compound & symmetry & case & theory & remark & result \\
\hline
CdI2-type titanium(IV) telluride & - & - & phonons alone in r2SCAN, at 300 K & relaxed again to a c axis 7% longer than its try's & mean free path of conduction electrons at 300 K with the r2SCAN meta-GGA 4.6 nm \\
rhombohedral Ba3Ag2 & R-3 & - & r2SCAN+rVV10 & - & E_form -0.19 eV atom⁻¹ \\
cubic CdZn3S4 & P-43m & - & r2SCAN+rVV10 & - & cell volume per atom 20.7 Å³/atom \\
romarchite (tin(II) oxide) & - & - & r2SCAN+rVV10 & - & G-modulus 30 GPa; elastic modulus 74 GPa \\
cubic Pt3Al & Pm-3m & (221) face & r²SCAN & - & surface formation energy 1.97 J/m^2 \\
rhombohedral Dy2Fe14Al3 & R-3m & (11-23) face & r²SCAN & - & surface formation energy 1.85 J/m^2 \\
Hf2N & P42/mnm & (211) surface & r²SCAN & - & surface formation energy 2.43 J/m^2 \\
orthorhombic Cu2SiS3 & Cmc21 & - & a fit to the RPA's screening (on r2SCAN's bands) & - & inverse screening length 1.31 Å⁻¹ \\
hexagonal tungsten(IV) sulfide & P63/mmc & - & a model fitted to full electron-phonon transport (PBEsol, on bands fitted to HSE06's) & - & highest direction-averaged hole power factor (PF), modeled by a fit to full matrix elements 51 μW/(cm K²) \\
MoFe2 Laves phase & - & (20-23) face & r²SCAN & - & surface formation energy 2.78 J/m^2 \\
RuTeSe & P213 & - & HSE & - & theoretical minimum vertical gap between the valence and conduction bands 1.37 eV \\
monoclinic LaCuS2 & P21/c & - & r²SCAN & - & E_form -1.69 eV atom⁻¹ \\
Ni3In & P63/mmc & - & r2SCAN+DMFT at 600 K with a fixed double counting & with mostly assumed scattering & κel (DMFT, PM phase, T = 600 K) 35.9 W/(m K) \\
trigonal AlGeTe3 & P-31m & - & r2SCAN+rVV10 & - & lowest Γ-point optical vibrational wavenumber 61 cm-1; maximum zone-center phonon frequency with LO-TO splitting 301 cm-1; out-of-plane static relative permittivity εr 6.84 \\
monoclinic Sr2ScNbO6 & P21/c & - & HSE & - & theoretical minimum vertical gap between the valence and conduction bands 4.61 eV \\
monoclinic Sr4In2O7 & P21/c & - & HSE & - & theoretical minimum vertical gap between the valence and conduction bands 3.28 eV \\
tetragonal calcium titanium trioxide & - & (110) face & r²SCAN & - & surface formation energy 1.24 J/m^2 \\
trigonal Cs2NbF6 & P-3m1 & - & HSE06 with independent particles, at long wavelengths & - & Δn(ω→0) (IPA on HSE06 bands) 0.014; long-wavelength refractive index (HSE06-IPA) 1.53 \\
InGaO2 & Ima2 & - & r²SCAN & - & r2SCAN high-frequency relative permittivity 8.62 \\
cubic Pr3Pt3Sb4 & I-43d & - & r²SCAN & - & cell volume per atom 24.9 Å³/atom \\
trigonal ScCrTeO6 & P321 & temperature: 300 & Boltzmann equation in the hybrid HSE06 & - & HSE06-BTE average phonon linewidth normalized by frequency at 300 K 0.84 %; relative weight of the Wigner coherence term in κ_lat at 300 K (BTE with the HSE06 hybrid functional) 3.62 % \\
YScO3 & Pnma & - & HSE & - & theoretical minimum vertical gap between the valence and conduction bands 6.33 eV \\
Zn2VO4 & P4122 & - & r²SCAN & - & theoretical minimum vertical gap between the valence and conduction bands 0.46 eV \\
BaMnSe2 & Pnma & (001) surface & r2SCAN+rVV10 & - & surface formation energy 0.66 J/m^2 \\